formula  space group  method  ρ_calc [g cm⁻³]  signed distance to the hull of all other phases (positive above) [meV per atom]  cohesive energy [eV per atom]
NaMgH2  P4/mmm, tetragonal  DFT-r2SCAN  1.48  139  1.98